Computed values

When single Co adatom on a freestanding 1T-HfS$_2$ monolayer is calculated with r2SCAN+rVV10, the equilibrium charge state at midgap is 1 e.
When Al replacing one Sn atom in isolated 1L puckered SnSe is calculated with HSE06 (remark: a further charge may be stable), the equilibrium charge state at midgap is 1 e, the maximum stable charge state is 1 e and the q$_{min}$ (stable charge states) is -1 e.
When C substituting for an inner N atom in freestanding single-layer WSi$_2$N$_4$ is calculated with rev-vdW-DF2, the equilibrium charge state at midgap is -1 e.
When Fe on Pd's site in free-standing monolayer PdSe2 (pentagonal) is calculated with rev-vdW-DF2, the equilibrium charge state at midgap is 0.00 e.
When gallium adatom on a free-standing trigonal-prismatic (2H) WS$_2$ monolayer is calculated with dielectric-dependent range-separated hybrid r2SCAN, the equilibrium charge state at midgap is 1 e, the maximum stable charge state is 1 e and the q$_{min}$ (stable charge states) is 0.00 e.
When O on Se's site beside O on Se's site in the same plane in free-standing monolayer 2H-MoSe2 is calculated with r2SCAN+rVV10, the equilibrium charge state at midgap is 0.00 e.
We ran r2SCAN+rVV10 on the cross-layer Te_SeV_Se complex in suspended monolayer 2H-WSe$_2$ and found that its equilibrium charge state at midgap is 0.00 e.
When Te replacing one S atom in an isolated Janus WSSe monolayer of 2H type is calculated with dielectric-dependent range-separated hybrid r2SCAN, the equilibrium charge state at midgap is 0.00 e and the sole stable charge state is 0.00 e.
When P on N's site in free-standing monolayer ZrNCl (β) is calculated with rev-vdW-DF2 (remark: a further charge may be stable), the equilibrium charge state at midgap is 0.00 e.
We ran r2SCAN+rVV10 on Nb on Mo's site beside C on S's site in free-standing monolayer 2H-MoS$_2$ and found that its equilibrium charge state at midgap is -1 e.
We ran HSE06 on Rh on Si's site in HfSiO4 (space group I41/amd) (with the pure elements as reservoirs) (remark: a hybrid suits this metal reservoir poorly; not checked against measurements) and found that its thermodynamically stable charge state at E$_F$ = E$_{VBM}$ + E$_g$/2 is -1 e, its formation energy E$_f$ of the defect with charge +2 for a Fermi level at the top of the valence band is 7.35 eV, its formation energy E$_f$ of the defect with charge +1 for a Fermi level at the top of the valence band is 7.87 eV, its formation energy E$_f$ of the defect with charge 0 for a Fermi level at the top of the valence band is 9.58 eV, its formation energy E$_f$ of the defect with charge -1 for a Fermi level at the top of the valence band is 12.85 eV and its formation energy E$_f$ of the defect with charge -2 for a Fermi level at the top of the valence band is 17.17 eV.
When Fe_Hf in free-standing monolayer 1T-HfSe$_2$ is calculated with rev-vdW-DF2, the equilibrium charge state at midgap is -1 e.
When substitutional defect Si_Se in an unsupported GaSe sheet one monolayer thick is calculated with dielectric-dependent range-separated hybrid r2SCAN, the equilibrium charge state at midgap is 0.00 e, the maximum stable charge state is 1 e and the q$_{min}$ (stable charge states) is -2 e.
We ran rev-vdW-DF2 on an adatom of Cs on free-standing monolayer h-BN (remark: a further charge may be stable) and found that its equilibrium charge state at midgap is 1 e.